When a (11-20) film of GaAlN2 (about 8 Å thick, with Y for the outermost Al) is calculated with PBEsol, the VBM depth below vacuum is 3.7 eV.
We ran PBE+D3(BJ) on an isolated sheet of monoclinic ordered Bi2Se0.5Te2.5 [Pm, No. 6] (2L) (remark: doubtful) and found that its VBM depth below vacuum is 5.2 eV.
When the (11-20) trigonal Pb2SSe2Sn surface [P3m1, No. 156] (8.6 Å thick film) is calculated with LDA, the VBM depth below vacuum is 4.9 eV.
When the (110) CsCl-type CsI surface (9.9 Å thick film) is calculated with PBE, the VBM depth below vacuum is 4.9 eV. When CsI (Pm-3m) is measured, the ionisation energy is 6.4 eV (photoemission threshold).
We ran PBE on the (11-20) rhombohedral AuSbTe2 surface [R3m, No. 160] (4.2 Å thick film) and found that its VBM depth below vacuum is 3.7 eV.
We ran HSE03 on a neutral Ge-on-Zn antisite in a sheet of ZnGeCl6 (32-atom cell) and found that its VBM depth below vacuum is 7.3 eV.
When an isolated sheet of monoclinic BiSSbTe2 [C2/m, No. 12] (2L) is calculated with PBE+D3(BJ), the VBM depth below vacuum is 4.9 eV.
We ran PBE+D3(BJ) on a sheet of In4Te2SeS [Cm] (2 layers) (remark: doubtful) and found that its VBM depth below vacuum is 5.0 eV.
We ran r2SCAN+rVV10 on a sheet of SiH [P-3m1] (4 layers) and found that its VBM depth below vacuum is 5.3 eV.
We ran LDA on a neutral oxygen-site vacancy in a sheet of H2O2Zn (supercell of 35 atoms) (remark: doubtful) and found that its VBM depth below vacuum is 3.9 eV.
We ran PBE on a (10-10)-oriented film of CdSe (t ≈ 8 Å, outermost Se atoms replaced with S) and found that its VBM depth below vacuum is 6.0 eV.
When the (010) surface of SrSO3 [P21/m] (10.5 Å film) is calculated with PBEsol, the VBM depth below vacuum is 5.9 eV.
When a (100)-oriented film of AsGa2InP2 (thickness ≈ 8 Å, indices referred to the ordered cell, N substituted for the outermost As) is calculated with PBE+D3, the VBM depth below vacuum is 5.2 eV.
When an isolated sheet of rhombohedral GeSb2Te4 [R3m, No. 160] (1L) is calculated with vdW-DF2 (remark: doubtful), the VBM depth below vacuum is 5.3 eV.
We ran r2SCAN on the (110) rock-salt PbSe surface [Fm-3m, No. 225] (10.8 Å thick film) and found that its VBM depth below vacuum is 4.5 eV.
We ran r2SCAN on the (010) Rh2O3(II)-type In2O3 surface (11.0 Å thick film) and found that its VBM depth below vacuum is 6.6 eV. In experiments on In2O3 (Ia-3), the ionisation energy is 8.15 eV.
When the (10-10) hexagonal AgCl surface [P63mc, No. 186] (7.3 Å thick film) is calculated with PBEsol, the VBM depth below vacuum is 6.2 eV. In experiments on AgCl (Fm-3m), the ionisation energy is 6 eV (photoemission threshold).
When the (100) monoclinic ordered Hf0.5Zr0.5O2 surface [P21, No. 4] (5.1 Å thick film) is calculated with PBEsol, the VBM depth below vacuum is 7.4 eV.
When a (11-20)-oriented film of ordered Cs0.5K0.5Br (t ≈ 7 Å, outermost Cs atoms replaced with Na) is calculated with PBE0@PBE, the VBM depth below vacuum is 7.3 eV.
When the (110) chalcopyrite CuGaSe2 surface (7.9 Å thick film) is calculated with LDA, the VBM depth below vacuum is 5.2 eV.
We ran PBEsol on the (010) monoclinic AsGa3InPSb2 surface [Cm, No. 8] (6.3 Å thick film) and found that its VBM depth below vacuum is 4.9 eV.
We ran r2SCAN on the (11-20) surface of InBNSb [P3m1] (7.2 Å film) and found that its VBM depth below vacuum is 4.4 eV.
We ran r2SCAN on the (001) pyrite-type PtSb2 surface [Pa-3, No. 205] (12.9 Å thick film) and found that its VBM depth below vacuum is 4.8 eV.
We ran PBE0@PBE on an isolated sheet of rhombohedral ordered AlSe0.5S0.5 [R3m, No. 160] (1L) (remark: doubtful) and found that its VBM depth below vacuum is 6.9 eV.
We ran LDA on the (100) surface of Sc3Ga2N5 [C2/m] (10.4 Å film) and found that its VBM depth below vacuum is 5.0 eV.
We ran vdW-DF-cx on a sheet of W2S3Se [Pm] (3 layers) (remark: doubtful) and found that its VBM depth below vacuum is 5.4 eV.
When the (11-20) hexagonal SeZn surface (4.0 Å thick film) is calculated with r2SCAN, the VBM depth below vacuum is 6.3 eV. In experiments on SeZn (F-43m), the ionisation energy is 6.76 eV.
When an isolated sheet of rhombohedral GaInSSe [R3m, No. 160] (1L) is calculated with PBE0@PBE (remark: doubtful), the VBM depth below vacuum is 6.8 eV.
We ran PBEsol on the (11-20) surface of Cd2SSe [R-3m] (4.0 Å film) and found that its VBM depth below vacuum is 5.4 eV.
We ran PBEsol on the (10-10) B4 MgO surface (8.6 Å thick film) and found that its VBM depth below vacuum is 5.5 eV. In experiments on MgO (Fm-3m), the ionisation energy is 6.7 eV (MIES).
We ran PBE on the (11-20) trigonal AlInPSb surface [P3m1, No. 156] (4.3 Å thick film) and found that its VBM depth below vacuum is 5.3 eV.
When the (0001) rhombohedral O6TeTl6 surface [R-3, No. 148] (11.2 Å thick film) is calculated with PBE, the VBM depth below vacuum is 4.3 eV.